ZnRb2P2Se6 (P-1, #2) by HSE06 → theoretical largest gap near EF 2.726 eV, theoretical gap between the highest occupied and lowest unoccupied levels 2.726 eV
TaSiP (P4/nmm, #129) by HISS → theoretical band gap Eg 0.00 eV
MgCa5S6 (C2/m, #12), (010) surface plane, 17.7 Å film by PBEsol → theoretical smallest valence-to-conduction band gap at the same k-point 2.136 eV
MoCu2Se4 (I-42m, #121), 2D form, 2 layers by LDA → hole effective mass (harmonic mean over directions) 0.555 m0